We ran r2SCAN on Ir4Ag2Rh (Cmcm) and found that its formation energy from the elements is 0.3 eV per atom.
We ran r2SCAN on NaLiCO3 (P6_3/mmc) and found that its conduction-band effective mass is 0.73 mₑ.
When a neutral Ba interstitial in BaMg2Ag4Zn (R-3m) (32-atom cell) is calculated with r2SCAN, the electronic DOS in a window of about ±0.4 eV centered on the Fermi energy is 0.417 states/eV per atom.
We ran LDA on LaAgO (P4/nmm) and found that its calculated band gap Eg is 0.0 eV.
We ran r2SCAN on a neutral Tl-on-I antisite (TlI) in a sheet of AcTlI (cell size N_atoms = 24) and found that its total spin magnetic moment of the cell is 2 μB and its largest single-site spin moment (m_max) is 0.667 μB.
We ran r2SCAN+rVV10 on a two-dimensional (2D) nanosheet of ZrSe2 (P6_3mc) (thickness of 3 layers) and found that its cleaving energy is 0.3 J/m².
We ran HSE06 on a (010)-oriented surface of BeZn3SeTe3 (Cm) (slab thickness = 10.3 Å) and found that its calculated smallest valence-to-conduction band gap at the same k-point is 2.736 eV.
When Hf3Pd2In3 (P-62m) is calculated with SevenNet-0 (machine-learned potential), the formation energy from the elements is -0.5 eV per atom.
We ran v2-sregTM on a (10-10) film of Ca6AuSb2 (about 14 Å thick (on the ordered crystal's own axes), with Ba for the outermost Ca) and found that its electronic DOS in a window of about ±0.2 eV centered on the Fermi energy is 0.541 states/eV per atom.
When a (11-20)-oriented surface of Ti (R-3m) (slab thickness = 5.8 Å) is calculated with PBEsol, the electronic DOS in a window of about ±0.2 eV centered on the Fermi energy is 1.315 states/eV per atom.
We ran MGGAC on a slab model of the (0001) surface of Ni2Sn3 (thickness ~12 Å, In replacing the outermost Sn atoms) and found that its calculated band gap Eg is 0.0 eV.
When a two-dimensional (2D) nanosheet of SrTl2O2 (R-3m) (thickness of 2 layers) is calculated with vdW-DF-cx, the IP is 4.8 eV.
We ran PBEsol+D3 on BaAs3 (C2/m) and found that its electronic DOS in a window of about ±0.4 eV centered on the Fermi energy is 0.162 states/eV per atom.
We ran PBEsol on a (100)-oriented surface of SmSF (P4/nmm) (slab thickness = 9.6 Å) and found that its average nearest-neighbor distance is 2.507 Å, its film thickness (nucleus to nucleus) is 9.611 Å and its shortest interatomic distance is 2.249 Å.
When LiTlHgTe2 (C2/m) is calculated with HSE06, the average volume per atom is 32 Å³ per atom.
We ran r2SCAN on the (110) surface of Cd2OTe (I-42d) (4.1 Å film) and found that its E_vac − E_CBM is 3.7 eV.